Computed values

Al(NMe2)3 adsorbed on bare RuAl(110), coverage 1.00 per nm², intact by r2SCAN+rVV10 -> largest Δd(C-N) on adsorption 0.024 Å
Ti(NEtMe)4 adsorbed on bare C54-TiSi2(001), coverage 0.64 per nm², intact by r2SCAN+rVV10 (remark: partly dissociated, with a bond stretched by over 18%; the thin slab distorts; the surface is metastable, as it has a lower form; at best metastable, as a reacted form is lower in r2SCAN+rVV10; a bond of the surface opens) -> largest Δd(C-N) on adsorption 0.025 Å
SiH2(NHtBu)2 adsorbed on hydroxylated monoclinic ZrO2(-111), with 4.5 bridging OH per nm², coverage 0.75 per nm², intact by r2SCAN+rVV10 (remark: a bond of the surface opens) -> largest Δd(C-N) on adsorption 0.042 Å
Mo(NMe2)4 adsorbed on bare θ-TaN(0001), ending in Ta, coverage 1.12 per nm², intact by r2SCAN+rVV10 (remark: the program warned about an electronic state; partly dissociated, with a bond stretched by over 18%; the surface is metastable, as it has a lower form; at best metastable, as a reacted form is lower in r2SCAN+rVV10) -> largest Δd(C-N) on adsorption 0.027 Å